First-principles data

With HSE12, we obtain for a neutral Nb vacancy defect in hexagonal Ge₃Nb₂Zr₃ (P6₃/mcm, #193) (32-atom cell) a density of states within about 0.4 eV of the Fermi level of 0.357 states/eV per atom.
Calculations on rhombohedral CaGaPdZn (R3m, #160) with DFT-r2SCAN yield a formation energy of -0.57 eV per atom.
With DFT (LDA), we obtain for TiCu5 (F-43m) a density of states within about 0.4 eV of the Fermi level of 0.586 states/eV per atom.
With WC, we obtain for the (100) surface of Mg5Se4Te (I-4m2) (6.4 Å film) an electron affinity of 3.08 eV.
With DFT-HSE06, we obtain for Mn substituting for Al in NiAs-type AlAs (P63/mmc) (1 in 18) a spin polarisation near the Fermi level of 21.40 %, a net spin moment of the cell of 3.613 μB and a largest spin moment on one atom of 4.121 μB.
With r²SCAN+SOC, we obtain for a neutral Ba vacancy defect (14-fold site) in monoclinic Ag₂Ba₄O (P2₁/m, #11) (28-atom cell, from the pure elements) (remark: doubtful: it includes the strain energy of another functional's geometry) a formation energy of 1.74 eV.
Calculations on Sn at the Sb position in hexagonal Ba₃PSb₂ (P6̄2m, #189) (25% Sn) with PBEsol+D3 (remark: doubtful: the moment doesn't fit the electron count, so bands are partly filled on this k-mesh) yield a computed gap between filled and empty levels of 0.000 eV.
Calculations on the monoclinic Cl₆CsV (010) surface (C2/m, #12) (6.9 Å film) with WC yield an ionization energy of 6.82 eV.
In experiments on undoped In2O3 (corundum type, R-3c), the band gap is 3.0 eV (approximate). Calculations on Ca at the In position in corundum-type In₂O₃ (R3̄c, #167) (1 in 16) with DFT-HSE06 yield a computed widest gap near the Fermi level of 2.564 eV, a computed gap between filled and empty levels of 0.000 eV, a net spin moment of the cell of 1 μB and a largest spin moment on one atom of 0.112 μB.
Calculations on the orthorhombic IrSSb (010) surface (Pca2₁, #29) (12.0 Å film) with DFT-HSE06 yield a surface energy of 1.71 J/m².
Calculations on the orthorhombic CdPb₃S₄ (100) surface (Imm2, #44) (10.1 Å film) with optB88-vdW yield a computed band gap of 0.77 eV.
With DFT (LDA), we obtain for trigonal Cs₂LaLuS₄ (P3̄m1, #164) a computed widest gap near the Fermi level of 2.037 eV and a computed gap between filled and empty levels of 2.037 eV.
With DFT-r2SCAN, we obtain for neutral Ga on the Pd site in trigonal Ga₂PdPt₃Y₂ (P3m1, #156) (32-atom cell) a mean outward shift of the defect site's first shell of neighbours of 0.004 Å and a largest shift of a host atom of 0.271 Å.
With DFT (LDA), we obtain for monoclinic N₆ScZr₅ (C2/m, #12) (remark: doubtful: it includes the strain energy of another functional's geometry) a formation energy of -2.30 eV per atom.
Calculations on Ag at the Ni position in tetragonal Cu₂In₂NiPdZr₂ (P4̄m2, #115) (1 in 4) with optPBE-vdW yield a density of states within about 0.4 eV of the Fermi level of 0.385 states/eV per atom.
Calculations on orthorhombic STeW (Amm2, #38) with r²SCAN+D3(BJ) yield a density of 8.900 g/cm³, a mean distance to the nearest neighbour of 2.569 Å and a mean distance from Te to its 3 nearest neighbours of 2.693 Å.
With DFT-r2SCAN, we obtain for the tetragonal NiPt₂ (100) surface (I4/mmm, #139) (5.4 Å film) a surface energy of 2.00 J/m².
With TM, we obtain for MoGeSi (P4/mmm) a density of states within about 0.2 eV of the Fermi level of 0.120 states/eV per atom.
Calculations on rhombohedral Hf₂NiPtSi₂ (R3m, #160) with r²SCAN+rVV10 yield an electron effective mass of 1.16 electron masses.
With DFT-r2SCAN, we obtain for Co2Cu2Al (I4/mmm) (remark: doubtful: it relaxed to a cell whose proportions differ from the given one's by over 8%) a formation energy of -0.07 eV per atom.
Calculations on the tetragonal BCrZr (001) surface (P4/nmm, #129) (20.1 Å film) with DFT-HSE06 yield a density of states within about 0.2 eV of the Fermi level of 0.436 states/eV per atom.
Calculations on Pb substituting for Ir in A15 V3Ir (Pm-3n) (12.5% Pb) with r²SCAN+rVV10 yield a density of states within about 0.4 eV of the Fermi level of 0.833 states/eV per atom.
Calculations on orthorhombic Cd₂₅Fe₂S₂₇ (Imm2, #44) (close pair) with HISS (remark: doubtful) yield a computed widest gap near the Fermi level of 1.896 eV and a computed gap between filled and empty levels of 1.896 eV.
Calculations on the (110) surface of VRu2Ga (Fm-3m) (8.4 Å film) with optB88-vdW yield a density of states within about 0.2 eV of the Fermi level of 0.680 states/eV per atom.